Computed values

compound & space group & method & position of the strongest infrared absorption band [cm-1] & integrated intensity of the strongest infrared absorption band [km/mol] & infrared intensity sum [km/mol] & ω$_{LO}$,max [cm-1] \\
\hline
monoclinic barium copper fluoride (Ba$_{2}$Cu$_{5}$F$_{14}$) & C2/c, monoclinic & r2SCAN and HSE06 & 455 & 489 & 4303 & 578 \\
tetragonal Cd$_{4}$Te$_{2}$SeS & I-42m, tetragonal & r2SCAN+rVV10 and r2SCAN & 254 & 442 & 1541 & 270 \\
triclinic C$_{10}$H$_{12}$O$_{14}$Y$_{2}$ & P-1, triclinic & r2SCAN+rVV10 and r2SCAN & 3480 & 3258 & 21478 & 3505 \\
orthorhombic Cu$_{2}$CdSiS$_{4}$ & Pmn2$_{1}$, orthorhombic & DFT (r2SCAN) & 487 & 527 & 2183 & 537 \\
orthorhombic titanium trisulphide (TiS$_{3}$) & Cmcm, orthorhombic & r2SCAN+rVV10 and r2SCAN & 273 & 1020 & 1308 & 565 \\
Tl2ZrSe3 & P21/m & r2SCAN+rVV10 and r2SCAN & 115 & 916 & 2184 & 249 \\
orthorhombic strontium molybdate(VI) (SrMoO$_{4}$) & Cmcm, orthorhombic & DFT (r2SCAN) & 825 & 1011 & 3328 & 946 \\
tetragonal TiGeO$_{4}$ & I-4m2, tetragonal & DFT (r2SCAN) & 522 & 4000 & 8211 & 846 \\
rhombohedral SmZnPO & R-3m, rhombohedral & DFT (r2SCAN) & 283 & 966 & 3191 & 547 \\
C5H8LiNO4 & P1 & r2SCAN+rVV10 and r2SCAN & 2949 & 1145 & 9532 & 3240 \\
orthorhombic strontium scandium indium sulfide (Sr$_{2}$ScInS$_{5}$) & Cmc2$_{1}$, orthorhombic & DFT (r2SCAN) & 211 & 499 & 4099 & 378 \\
SrVTeO6 & P312 & r2SCAN and HSE06 & 336 & 2604 & 6808 & 729 \\
monoclinic Mg$_{3}$AsP & P2$_{1}$/m, monoclinic & r2SCAN+rVV10 and r2SCAN & 395 & 564 & 2157 & 447 \\
rhombohedral strontium lutetium oxide (Sr$_{3}$Lu$_{4}$O$_{9}$) & R3, rhombohedral & DFT (r2SCAN) & 326 & 2975 & 11651 & 676 \\
NaEu(C2O4)(SO3)·3H2O & P-1 & PBEsol+U & 3067 & 2268 & 17294 & 3544 \\
triclinic Sr$_{2}$B$_{2}$S$_{5}$ & P1, triclinic & r2SCAN+rVV10 and r2SCAN & 763 & 1392 & 3738 & 972 \\